r2SCAN meta-GGA run on Zr₆PdZn (I4/mmm) finished: electrons per atom (filled shells, Zr 4d) = 3.1, band centre from the Fermi level (filled shells, Zr 4d) = -1.52 eV, electrons per atom (filled shells, Pd 4d) = 9.3, band centre from the Fermi level (filled shells, Pd 4d) = -3.66 eV, electrons per atom (filled shells, Zn 3d) = 9.9, band centre from the Fermi level (filled shells, Zn 3d) = -7.42 eV